Cl2 adsorbed on the clean Pd(111) surface (coverage 0.95 per nm², reacted: split into 2 × Cl (on Pd), 1 Cl-Cl bond opened) was studied in vdW-DF2 (remark: the same calculation in r2SCAN+rVV10 missed its lab check), where its reactive chemisorption energy, gas-phase reference (negative = exothermic) equals -3.16 eV.
Cl2 adsorption on clean P6_3mc ZnO(10-10) (coverage 0.75 per nm², reacted: split into 2 × Cl (on Zn), 1 Cl-Cl bond opened) was studied in r2SCAN+rVV10 (remark: not checked against measurements; other products may be lower), where its reactive chemisorption energy, gas-phase reference (negative = exothermic) equals -1.52 eV.
Within HSE06-D3//r2SCAN+rVV10, SiH3(NiPr2) adsorbed on bare rutile TiO2(110) (coverage 0.87 per nm², reacted: its Si on 1 O, rearranged, and in the adsorbate 1 Si-H bond opened and 1 N-H bond formed) (remark: not checked against measurements; electrons probably enter the slab's conduction band, so it's sensitive to the cell and method; depends on the slab's thickness; other products may be lower) is found to have a reactive chemisorption energy, gas-phase reference (negative = exothermic) of -1.88 eV.
Within HSE06-D3//r2SCAN+rVV10, O3 on GaAs(100)-(2×2) terminated by As-S dimers (coverage 0.78 per nm², reacted: split into 3 × O (on As and Ga), 2 O-O bonds opened) (remark: not checked against measurements; other products may be lower) is found to have a reactive chemisorption energy, gas-phase reference (negative = exothermic) of -7.35 eV.
Within rev-vdW-DF2//r2SCAN+rVV10, trifluoroacetylacetone (enol) adsorbed on bare monoclinic HfO2(-111) (coverage 0.76 per nm², reacted: split into C5H4O2F3 (on Hf) and H (on O), 1 O-H bond opened) (remark: not checked against measurements; other products may be lower) is found to have a reactive chemisorption energy, gas-phase reference (negative = exothermic) of -2.54 eV.
MeOH adsorbed on bare tetragonal SrTiO3(001), SrO-ended (coverage 0.83 per nm², reacted: split into CH3O (on Sr) and H (on O), 1 O-H bond opened) was studied in r2SCAN+rVV10 (remark: not checked against measurements; the real surface's reconstruction is left out), where its reactive chemisorption energy, gas-phase reference (negative = exothermic) equals -1.54 eV.
Within rev-vdW-DF2//r2SCAN+rVV10, HfCp(NMe2)3 adsorbed on bare GaN(10-10) (coverage 0.55 per nm², reacted: split into HfC9H17N2 (on Ga and N) and C2H6N (on Ga), 4 Hf-C and 1 Hf-N bonds opened) (remark: not checked against measurements; other products may be lower) is found to have a reactive chemisorption energy, gas-phase reference (negative = exothermic) of -3.31 eV.
Within rev-vdW-DF2//r2SCAN+rVV10, HI adsorbed on the clean m-ZrO2(-111) surface (coverage 0.75 per nm², reacted: split into I (on Zr) and H (on O), 1 I-H bond opened) (remark: not checked against measurements; other products may be lower) is found to have a reactive chemisorption energy, gas-phase reference (negative = exothermic) of -1.90 eV.
SiHCl3 adsorption on hydroxylated hexagonal La2O3(0001), OH coverage 10.0 nm⁻² (coverage 0.83 per nm², reacted: split into SiHCl2 (on O) and Cl (on La), 1 Si-Cl bond opened) was studied in r2SCAN+rVV10 (remark: not checked against measurements; one of several forms of this termination; the surface is metastable, as it has a lower form; other products may be lower), where its reactive chemisorption energy, gas-phase reference (negative = exothermic) equals -2.82 eV.
Within r2SCAN+rVV10, RuCp2 adsorbed on bare diamond(100), with symmetric dimers (2×1) (coverage 0.99 per nm², reacted: split into RuC10H8 (on C) and 2 × H (on C), 2 C-H bonds opened) (remark: this method missed its lab check; other products may be lower) is found to have a reactive chemisorption energy, gas-phase reference (negative = exothermic) of -6.85 eV.
Within HSE06-D3//r2SCAN+rVV10, Cl2 on the unpassivated (111) face of bixbyite-phase In2O3 (coverage 0.56 per nm², reacted: split into Cl (on O) and Cl (on In), 1 Cl-Cl bond opened) (remark: not checked against measurements; other products may be lower) is found to have a reactive chemisorption energy, gas-phase reference (negative = exothermic) of -2.04 eV.
Within vdW-DF2, trisilylamine adsorbed on clean Cu(100) (coverage 0.99 per nm², reacted: split into Si3NH8 (on Cu) and H (on Cu), 1 Si-H bond opened) (remark: the same calculation in r2SCAN+rVV10 missed its lab check; other products may be lower) is found to have a reactive chemisorption energy, gas-phase reference (negative = exothermic) of -0.15 eV.
Within RPBE-D3//r2SCAN+rVV10, MoO2Cl2 on mono-Br-terminated Si(100)-(2×1), both dimer atoms carrying one Br each (coverage 0.85 per nm², reacted: MoO2Cl2Br (with Br from the surface, on Si)) (remark: not checked against measurements; other products may be lower) is found to have a reactive chemisorption energy, gas-phase reference (negative = exothermic) of 0.02 eV.
Within rev-vdW-DF2//r2SCAN+rVV10, dicobalt hexacarbonyl tert-butylacetylene adsorbed on bare β-Si3N4(0001) (coverage 0.67 per nm², reacted: split into Co2C12H9O6 (on N and Si) and H (on N), 1 C-H bond opened) (remark: not checked against measurements; the surface is metastable, as it has a lower form; other products may be lower) is found to have a reactive chemisorption energy, gas-phase reference (negative = exothermic) of -6.73 eV.
Within RPBE-D3//r2SCAN+rVV10, O2 adsorbed on a free monolayer of MoSe2 (coverage 0.66 per nm², reacted: split into O (on Mo) and SeO (with Se from the surface, unbound), 1 O-O bond opened) (remark: not checked against measurements; other products may be lower) is found to have a reactive chemisorption energy, gas-phase reference (negative = exothermic) of -1.16 eV.
SiH2Cl2 on clean TaC(100) (coverage 0.78 per nm², reacted: split into SiH2Cl (on C and Ta) and Cl (on Ta), 1 Si-Cl bond opened) was studied in r2SCAN+rVV10 (remark: this method missed its lab check; other products may be lower), where its reactive chemisorption energy, gas-phase reference (negative = exothermic) equals -2.04 eV.
OH adsorbed on TiN(111) with F occupying all sites of the next N layer (coverage 1.08 per nm², reacted: split into O (on Ti) and HF (with F from the surface, unbound), 1 O-H bond opened) was studied in vdW-DF2 (remark: not checked against measurements; an idealized termination; other products may be lower), where its reactive chemisorption energy, gas-phase reference (negative = exothermic) equals -3.52 eV.
Within rev-vdW-DF2, NH2 on the clean W-terminated WC(0001) surface (coverage 1.14 per nm², reacted: split into NH (on W) and H (on W), 1 N-H bond opened) (remark: the same calculation in r2SCAN+rVV10 missed its lab check; other products may be lower) is found to have a reactive chemisorption energy, gas-phase reference (negative = exothermic) of -5.51 eV.